With r²SCAN+rVV10//rev-vdW-DF2, we obtain for ScCl2 adsorbed on Al/Sc-terminated Al3Sc(111) (remark: the same calculation in rev-vdW-DF2 missed its lab check) a formation energy (reference species: Sc(s), HCl(g), H<sub>2</sub>(g)) of -5.19 eV. With harmonic transition-state theory on RPBE//rev-vdW-DF2, we obtain for CH<sub>3</sub>CO(a) → CH<sub>3</sub>(a) + CO(a) on oxygen-precovered ruthenium (0001) at 13.8 O nm⁻² (supercell area of 1.02 nm²) (remark: the layer rearranges into a higher form than its reference, and a lower one may exist) a log10 k<sub>fwd</sub> (s⁻¹) at 200 °C of -1.1, a log10 k<sub>fwd</sub> (s⁻¹) at 300 °C of 1.3, a log10 k<sub>fwd</sub> (s⁻¹) at 400 °C of 2.9 and a 300 °C reverse rate constant per site at unit coverages, log10(k/s⁻¹) of 7.7. With PBE0-D3(BJ)//ωB97X-D3(BJ), we obtain for the gas-phase dissociative ionization e⁻ + MoO2Cl2(AsH3) → MoOCl2(AsH3) + O⁺ + 2 e⁻ (remark: not checked against measurements; a ground state's spin is unsure) a 0 K thermochemical threshold energy of 19.26 eV. With ωB97X-D3(BJ), we obtain for gaseous Te(OEt)2⁺ (doublet, cation of: diethoxotellurium) a minimum Te–O distance between central atom and ligand of 1.859 Å, a maximum Te–O distance (central atom to ligand) of 1.878 Å and an O–Te–O valence angle of 96 deg. With HSE06 hybrid DFT, we obtain for N-vacancy defect near the interface between Si<sub>4</sub>O<sub>5</sub>N<sub>2</sub> and Si(001) (1.9 Å from interface 2 in a-Si<sub>4</sub>O<sub>5</sub>N<sub>2</sub>, coordinated by 3 Si) (remark: one site in one model; one charge is only metastable; the defect moves or rebonds away from this site; a lower state of another sort isn't counted; this method missed its lab check; includes rebonding) an E − E<sub>v</sub> of Si for the vertical 0 → +1 transition of 0.08 eV, an E<sub>relax</sub> after vertical transition (0 → +1) of 1.73 eV and a mass-weighted displacement ΔQ between charge states +1 and 0 of 10.8 amu^½ Å. With DD-r²SCAN + one-dimensional multiphonon theory with HSE06 coupling, we obtain for Co on Si's site in 4H-SiC (P63mc) (on the hexagonal site of Si, net spin 4 μB at charge -1 and 3 μB at charge -2) (remark: the spin is unsure; other routes probably dominate; such values missed their lab check badly, and real capture can be far faster) an electron-capture cross section of the -1 charge state at 300 K, direct multiphonon process of 1.9e-23 cm². With LAK, we obtain for BaNb<sub>7</sub>O<sub>9</sub> (P4/mmm, No. 123) (r2SCAN-optimized geometry) a (ρ₀λ)_a, constant mean free path of 21.2 ×10⁻¹⁶ Ω m², a product of bulk resistivity and electron mean free path for current along c, with constant mean free path of 102 ×10⁻¹⁶ Ω m² and a resistivity-mean free path product ρλ in the constant-λ approximation (from the orientationally averaged conductivity) of 28.8 ×10⁻¹⁶ Ω m². With r²SCAN+rVV10, we obtain for Ru substituting for Mo in free-standing monolayer 2H-MoSe<sub>2</sub> (remark: such values missed their lab check) a transition level ε(+2/+1) measured from the VBM of -0.22 eV, a transition level ε(+2/+1) measured down from the CBM of 1.79 eV, a (+2/+1) charge transition level relative to the vacuum level of -5.80 eV, a transition level ε(+1/0) measured from the VBM of 0.60 eV, a transition level ε(+1/0) measured down from the CBM of 0.97 eV and a (+1/0) charge transition level relative to the vacuum level of -4.98 eV. With HSE06 on r²SCAN geometries, we obtain for an O atom (bonded to 1 In and 2 Ga; 2.69 Å from the defect) at an O vacancy holding two H (charge +2; as one H on metal and a hydroxyl; the missing O was bonded to 1 In, 1 Ga and 2 Zn; nearest metals Ga at 1.8 Å, In at 2.1 Å, Zn at 2.4 Å, Zn at 2.5 Å and In at 3.5 Å) in InGaZnO<sub>4</sub> (amorphous, quench rate = 270 K/ps) (remark: such values missed their lab check; a learned potential made the glass) a ¹⁷O quadrupolar coupling constant C_Q of 6.21 MHz. With rev-vdW-DF2, we obtain for BBr<sub>3</sub>(a) → BBr<sub>2</sub>(a) + Br(a) on the W(110) facet (remark: the saddle is mainly another motion than the bond's breaking) a TS B···Br distance (bond cleavage) of 1.89 Å, an imaginary frequency of the transition state (magnitude, rigid slab) of 25 1/cm, a Q<sub>ads</sub>^TS (Bader, net) of -0.09 e and a ΔE<sub>ZPE</sub>‡ for the forward reaction of -0.01 eV. With r2SCAN meta-GGA, we obtain for an In atom (neighbours O at 2.00, 2.05 and 2.14 Å; H at 1.71 Å; nearest metal In at 3.19 Å; 1.71 Å from the defect) at interstitial H (charge -1; as H on metal; nearest metals In at 1.7 Å, In at 2.0 Å, Ga at 3.2 Å, Ga at 3.5 Å and In at 3.5 Å) in In-Ga-O in the amorphous phase (In:Ga at. ratio 1:1) (remark: such values missed their lab check, which had only other elements; a learned potential made the glass; usually not the lowest form at this charge; includes a lasting rearrangement of the glass) a nuclear quadrupole interaction constant C_Q(¹¹⁵In) of 406 MHz and an asymmetry η<sub>Q</sub> of the quadrupole coupling tensor of 0.67. With transition-state theory on r²SCAN+rVV10, we obtain for (cyclopentadienyl)tris(dimethylamido)hafnium adsorbed on a full inhibitor layer of HCOOH (bound by HCOOH + OH* → CHO2* + H2O; 6.7 per nm²), less one molecule per cell, on amorphous HfO<sub>2</sub> surface with an OH density of 6.7 nm⁻² (surface cell area 1.19 nm²) (remark: not checked against measurements; one patch of a glass that a learned potential made; with estimated vibrations) an Arrhenius activation energy for molecular desorption (250 °C) of 0.94 eV, a log10 A (s⁻¹), molecular desorption, 250 °C of 19.1, a base-10 logarithm of the rate constant for desorption of the intact molecule in s⁻¹ at 150 °C of 7.9, a base-10 logarithm of the rate constant for desorption of the intact molecule in s⁻¹ at 250 °C of 10.0 and a base-10 logarithm of the rate constant for desorption of the intact molecule in s⁻¹ at 350 °C of 11.5. Calculations on the reaction Mo(PhEt)2 → C16H19Mo* + H* (by C-H scission; Mo(PhEt)2 = bis(ethylbenzene)molybdenum) at a full inhibitor layer of bis(dimethylamino)dimethylsilane (bound by SiMe2(NMe2)2 → SiC6H17N2* + ½ H2; 2.0 per nm²) on Mo(110) (clean surface) (surface cell area 1.54 nm², p = 10 Pa) with transition-state theory on rev-vdW-DF2//r²SCAN+rVV10 (remark: not checked against measurements; a structure isn't fully relaxed; the inhibitors move aside, over an unknown barrier; with estimated vibrations) yield a log10 of the reactive uptake coefficient at 250 °C of -11.2. Calculations on the cleavage of the Ge–O bond by H<sub>2</sub>SO<sub>4</sub> in water for the Ge(OH)<sub>3</sub>-OSiH<sub>3</sub> cluster model of oxidized SiGe (1 M pre-complexed etchant, +3 explicit H2O, associative route) with r²SCAN-D4/SMD//B3LYP-D4 (remark: this method missed its lab check) yield a free energy of the pre-reaction complex with respect to the isolated reactants at 25 °C of 10.8 kJ mol⁻¹, a Gibbs free energy of the first transition state (Ge-O bond formation and H transfer) relative to the separated reactants at 25 °C of 20.5 kJ mol⁻¹, a ΔG for forming the first intermediate, an adduct, from the separate reactants at 25 °C of 18.1 kJ mol⁻¹, a free energy of the hydrogen-transfer transition state TS2 with respect to the isolated reactants at 25 °C of 27.7 kJ mol⁻¹, a free energy of intermediate 2 (an adduct) with respect to the isolated reactants at 25 °C of 31.7 kJ mol⁻¹ and a ΔG‡ for H transfer via TS3 measured from the separated reactants at 25 °C of 29.7 kJ mol⁻¹. Calculations on MoF on Si-terminated hexagonal MoSi<sub>2</sub>(10-11) with optB88-vdW//rev-vdW-DF2 (remark: the same calculation in rev-vdW-DF2 missed its lab check) yield a formation energy (reference species: Mo(s), HF(g), H<sub>2</sub>(g)) of -0.90 eV. Calculations on the etch step (*Ge)SiCl3 + Cl(g) → *Ge• + SiCl4(g) (Cl• breaking the last Si-Ge back bond, from the Si side; once the site has reacted with 2 Cl2; Ge in place of two of the site's Si neighbours) on Si(100)-(2×1), with one Cl on each dimer atom (1.18 nm² cell) with r²SCAN+rVV10 (remark: this method missed its lab check on barriers; includes the strain of a crowded layer; semilocal DFT tends to lower or remove radicals' barriers; without the halogen atom's spin-orbit coupling) yield an energy of the transition state relative to the isolated reactants of 0.03 eV. Calculations on heavily doped InGaZnO<sub>4</sub> (R3m) in which 1.4×10²¹ hafnium atoms per cm³ replace 11.1% of the zinc atoms (Ga and Zn ordered into separate layers, periodic impurities in the neutral charge state, lattice vectors from r2SCAN before doping, SOC off) with TASK on r²SCAN geometries (remark: not checked against measurements) yield a zone-folding-corrected Fermi velocity ratio v<sub>F</sub>(doped)/v<sub>F</sub>(undoped band) of 1.01, a spectral weight of the unfolded band at the Fermi surface of 97 %, a Hf character of the band at the Fermi surface of 1.0 % and a contribution of the replaced host atom to the band at the Fermi surface before doping of 1.1 %. Calculations on Pb<sub>Ga</sub> in zinc-blende AsGa (F-43m, No. 216) (net charge +1 per defect, number density 1 x 10^20/cm^3, scattering by free charge carriers excluded) with HSE06 (partly with r²SCAN force constants) + T-matrix and Boltzmann transport (remark: the same calculation in r2SCAN missed its lab check on dopants that give free carriers; the defect's scattering is probably a little low; from a small supercell, whose images affect the defect strongly) yield a lattice thermal conductivity at 300 K with defect scattering from force-constant changes only of 40.3 W m-1 K-1. With ωB97M-V//r²SCAN+rVV10, we obtain for the reaction Al(CO)* + 3 F* → Al vacancy + AlF3(CO)(g) at a top Al atom (originally bonded to 2 O and 2 F) on amorphous Al<sub>2</sub>O<sub>3</sub> (7.2 F nm⁻²) (1.11 nm² supercell) (remark: not checked against measurements; a state may be metastable; one patch of a glass that a learned potential made; the surface is metastable, as it has a lower form) an energy to desorb the etch product of 2.83 eV. Calculations on the gas-phase reaction SnH3(NEtMe) → SnH3(NHMe) + C2H4 with transition-state theory on ωB97M-V//PBE0-D3(BJ) (remark: not checked against measurements) yield a log10[k∞(200 °C)/s⁻¹] of -15.8, a log10[k∞(300 °C)/s⁻¹] of -10.7 and a log10[k∞(400 °C)/s⁻¹] of -7.1. Calculations on an O atom (in C4H10AlO4; bonded to O and Al) of the adsorbed product of the step O-AlMe(OiPr)* + O3 → O-Al(OiPr)(OOOMe)* (earlier: AlMe2(OiPr) monomer binds at O-H and loses Me as CH4) on α-cristobalite SiO<sub>2</sub>(101) surface with 4.9 single silanol groups per nm² (areal coverage of 0.61 per square nanometer) with r²SCAN on r²SCAN+rVV10 geometries (remark: the product may have lower forms; less sure, as electrons probably drifted into a level that the hole pulls down) yield a Bader atomic charge q(O) in the core-hole final state, hole charge counted of -0.36 e and an increase in the adsorbate's Bader electron population with the core hole (an overestimate of the charge transfer) of 0.11. Calculations on interstitial Li in diamond-cubic Ge (Fd-3m) (charge +1, no free-carrier scattering, 1e20 defects/cm³) with HSE06 (partly with r²SCAN force constants) + T-matrix and Boltzmann transport (remark: the same calculation in r2SCAN missed its lab check on dopants that give free carriers) yield a phonon thermal conductivity at 200 K of 91.6 W m-1 K-1, a phonon thermal conductivity at 400 K of 44.4 W m-1 K-1 and a phonon thermal conductivity at 600 K of 29.0 W m-1 K-1. Calculations on the gas-phase dissociative electron attachment e⁻ + Ga(O)Me → GaO⁻ + CH3 with PBE0-D3(BJ)//ωB97X-D3(BJ) (remark: not checked against measurements) yield a 0 K thermochemical threshold energy of 0.44 eV. With DFT (PBEsol), we obtain for the 39° asymmetrical (2 -1 2)//(3 -7 14) boundary in C11b-structured WSi<sub>2</sub> (remark: not checked against measurements; a lower structure may exist) a grain boundary energy of 2.36 J m⁻².